First-principles data

Q: What does r²SCAN give for monoclinic BaAgZnO3 (P21/c)?
A: The density is 6.10 g/cm³, the energy above competing phases is 91 meV/atom and the cohesive energy is 4.02 eV/atom.

Q: What does r²SCAN give for Ba5Sc2Ru2O13 (Cmcm)?
A: The density is 6.29 g/cm³, the energy above competing phases is -15 meV/atom and the cohesive energy is 5.86 eV/atom.

Q: What does r²SCAN give for PmScSiO5 (P-1)?
A: The density is 4.95 g/cm³ and the energy above competing phases is 96 meV/atom.

Q: What does r²SCAN+U give for orthorhombic CuCrTiO4 (C2221)?
A: The density is 5.15 g/cm³ and the energy above competing phases is 250 meV/atom.

Task: estimate the r²SCAN+rVV10 result for orthorhombic La2Co2S5 (Pbam).
Answer: density 4.89 g/cm³, energy above competing phases 76 meV/atom and cohesive energy 5.31 eV/atom

Task: estimate the r²SCAN+rVV10 result for Ta3Sb4 (C2/m).
Answer: density 11.20 g/cm³, energy above competing phases 27 meV/atom, cohesive energy 5.36 eV/atom and states at Fermi level 0.23 per eV per atom

Task: estimate the r²SCAN result for HfW4C5 (R3m).
Answer: density 14.98 g/cm³, energy above competing phases 99 meV/atom, cohesive energy 7.89 eV/atom and states at Fermi level 0.11 per eV per atom

Q: What does r²SCAN+U give for V2MoO6 (Cm)?
A: The density is 3.95 g/cm³ and the energy above competing phases is 249 meV/atom.

Task: estimate the r²SCAN result for monoclinic TaMoO (P21/c).
Answer: density 11.29 g/cm³ and states at Fermi level 0.36 per eV per atom

Q: What does r²SCAN give for tetragonal KNaTc2O6 (P4/mmm)?
A: The density is 5.12 g/cm³, the energy above competing phases is 19 meV/atom, the cohesive energy is 4.93 eV/atom and the states at Fermi level is 0.26 per eV per atom.

Q: What does r²SCAN give for Cd5Mn2Fe8Ga6S28 (P1)?
A: The density is 3.69 g/cm³, the energy above competing phases is 26 meV/atom and the cohesive energy is 3.76 eV/atom.

Task: estimate the r²SCAN+rVV10 result for monoclinic BiRhRuO6 (Pc) (NM calculation).
Answer: density 8.14 g/cm³, cohesive energy 4.69 eV/atom and states at Fermi level 0.611 per eV per atom